Calculated properties

Calculations on LiSr4Tl12 [Im-3m] with DFT (r2SCAN) yield a ΔE for the lowest-energy site swap of two unlike atoms of 0.27 eV.
With hybrid DFT (HSE06), we obtain for trigonal La9Si6O26 [P3] a calculated smallest direct gap of 1.79 eV.
With r²SCAN+rVV10, we obtain for tetragonal CuAlSiTe4 [I-4] a density of 5.24 g/cm3, a ΔE vs. competing phases of 21 meV/atom and a cohesive energy per atom of 3.49 eV per atom. Experimentally, CuAlSiTe4 (tetragonal) has a density of 4.86 g/cm³ (calculated from X-ray cell).
Calculations on monoclinic CsTlZnB2O5 [P2_1/c] with DFT (r2SCAN) yield a cell volume per atom of 16.4 A^3/atom.